Cu₂La₃Rh₂Si₄ in Immm, no. 71 by DFT-r2SCAN -> modulus of rigidity (G) 65.4 GPa, modulus of elasticity 164 GPa, ν 0.26, volumetric mass density 6.70 g cm⁻³, bulk modulus −V(∂P/∂V) 112 GPa, universal anisotropy index A^U 0.14
Sb2TeS2 in R-3m by r2SCAN+rVV10 -> modulus of rigidity (G) 20.2 GPa, modulus of elasticity 50.8 GPa, ν 0.26, volumetric mass density 5.36 g cm⁻³, bulk modulus −V(∂P/∂V) 30.8 GPa, universal anisotropy index A^U 1.3
MgMnSe₂ in Pna2₁, no. 33 by r2SCAN+rVV10 -> modulus of rigidity (G) 15.1 GPa, modulus of elasticity 41.2 GPa, ν 0.37, volumetric mass density 3.88 g cm⁻³, bulk modulus −V(∂P/∂V) 52.7 GPa, universal anisotropy index A^U 0.12
Al₅GaZr₂ in Pbam, no. 55 by DFT-r2SCAN -> modulus of rigidity (G) 68.7 GPa, modulus of elasticity 171 GPa, ν 0.24, volumetric mass density 4.73 g cm⁻³, bulk modulus −V(∂P/∂V) 111 GPa, universal anisotropy index A^U 0.06